Calculated properties

When Hf2MoWO10 (space group Pm) is calculated with r²SCAN, the D_calc is 7.360 g/cm^3, the mean nearest-neighbour distance is 1.881 Å, the b-axis lattice constant is 3.763 Å, the lattice constant c is 7.427 Å, the conventional-cell β is 90.89 ° and the mean W–neighbor distance (6 nearest neighbors) is 1.944 Å. We ran r²SCAN on Ga2Al3BSb5As (space group Cm) and found that its D_calc is 4.831 g/cm^3, its mean nearest-neighbour distance is 2.479 Å, its cell parameter a is 21.74 Å, its b-axis lattice constant is 4.191 Å, its lattice constant c is 7.314 Å and its conventional-cell β is 109.3 °. When Ti2SnS6 (space group P-31m) is calculated with r2SCAN+D3(BJ), the D_calc is 3.653 g/cm^3, the mean nearest-neighbour distance is 2.452 Å, the cell parameter a is 6.077 Å, the lattice constant c is 5.782 Å, the mean Sn–neighbor distance (6 nearest neighbors) is 2.544 Å and the mean Ti–neighbor distance (6 nearest neighbors) is 2.441 Å. When In2Ga2Al2PN5 (space group C2) is calculated with r²SCAN, the D_calc is 5.320 g/cm^3, the mean nearest-neighbour distance is 2.004 Å, the cell parameter a is 6.751 Å, the b-axis lattice constant is 28.59 Å, the lattice constant c is 4.783 Å and the conventional-cell β is 134.9 °. We ran r²SCAN on Y6Bi2SbO6 (space group Fmmm) and found that its D_calc is 6.474 g/cm^3, its mean nearest-neighbour distance is 2.481 Å, its cell parameter a is 5.460 Å, its b-axis lattice constant is 13.42 Å, its lattice constant c is 16.37 Å and its mean Bi–neighbor distance (20 nearest neighbors) is 3.733 Å. When InGaSeS (space group Ima2) is calculated with r²SCAN, the D_calc is 4.947 g/cm^3, the mean nearest-neighbour distance is 2.533 Å, the cell parameter a is 6.199 Å, the b-axis lattice constant is 8.006 Å, the lattice constant c is 7.997 Å and the mean Se–neighbor distance (2 nearest neighbors) is 2.436 Å. When Pd6AlCd (space group P4/mmm) is calculated with r²SCAN, the D_calc is 10.56 g/cm^3, the mean nearest-neighbour distance is 2.711 Å, the mean Cd–neighbor distance (12 nearest neighbors) is 2.839 Å and the mean Al–neighbor distance (12 nearest neighbors) is 2.747 Å. We ran r2SCAN+D3(BJ) on Sn3GeS4Se2Te2 (space group Cm) and found that its D_calc is 5.147 g/cm^3, its mean nearest-neighbour distance is 2.567 Å, its cell parameter a is 12.71 Å, its b-axis lattice constant is 7.245 Å, its lattice constant c is 9.240 Å and its conventional-cell β is 132.6 °.